DFT results

Q: What does r²SCAN+SOC give for Sn$_{4}$ScZrY$_{2}$ (space group Cm)?
A: The electronic DOS in a window of about ±0.4 eV centered on the Fermi energy is 0.465 states/eV per atom and the ΔH$_{mix}$ relative to YScSn$_{2}$ (Amm2) and YZrSn$_{2}$ (Amm2) is -3.154 meV atom⁻¹.

Q: What does DFT (LDA) give for Sn$_{11}$C (space group P3m1)?
A: The electronic DOS in a window of about ±0.4 eV centered on the Fermi energy is 0.234 states/eV per atom.

Q: What does DFT-r2SCAN give for Ta2CoRu5 (space group I4/mmm)?
A: The electronic DOS in a window of about ±0.4 eV centered on the Fermi energy is 1.045 states/eV per atom.

Q: What does DFT-HSE06 give for Cr$_{3}$V (space group Immm)?
A: The electronic DOS in a window of about ±0.4 eV centered on the Fermi energy is 0.442 states/eV per atom.

Q: What does DFT (LDA) give for InPdPtZr (space group Imm2)?
A: The electronic DOS in a window of about ±0.4 eV centered on the Fermi energy is 0.585 states/eV per atom.

Task: estimate the r²SCAN+SOC result for Ge2Si3C2 (space group R3m) (at 2 GPa).
Answer: electronic DOS in a window of about ±0.4 eV centered on the Fermi energy 0.131 states/eV per atom

Q: What does rMS-RPBEl give for TaZrN2 (space group P-62m)?
A: The electronic DOS in a window of about ±0.4 eV centered on the Fermi energy is 0.508 states/eV per atom.

Task: estimate the MS2 result for Ti$_{3}$AsN$_{2}$ (space group P6$_{3}$/mmc).
Answer: electronic DOS in a window of about ±0.4 eV centered on the Fermi energy 0.496 states/eV per atom

Q: What does WC give for Al$_{8}$CuTi$_{2}$ (space group P4/mmm)?
A: The electronic DOS in a window of about ±0.4 eV centered on the Fermi energy is 0.507 states/eV per atom.

Q: What does r²SCAN+D4 give for Cu$_{3}$Al (space group R$\bar{3}$m)?
A: The electronic DOS in a window of about ±0.4 eV centered on the Fermi energy is 0.289 states/eV per atom.

Task: estimate the vdW-DF-cx result for Bi$_{3}$In$_{4}$N (space group P$\bar{4}$3m).
Answer: electronic DOS in a window of about ±0.4 eV centered on the Fermi energy 0.493 states/eV per atom

Task: estimate the DFT-PBEsol result for RhCo$_{7}$Ta$_{4}$ (space group P$\bar{1}$).
Answer: electronic DOS in a window of about ±0.4 eV centered on the Fermi energy 0.862 states/eV per atom, isotropic shear modulus μ (Hill approximation) 102.9 GPa, VRH-averaged elastic modulus E 272.6 GPa, highest Γ-point phonon frequency of the simulation cell 264.3 cm^-1, ΔH$_{mix}$ relative to TaRh$_{2}$ (C2/m) and TaCo$_{2}$ (C2/m) 14.52 meV atom⁻¹ and Hill-averaged Poisson ratio 0.325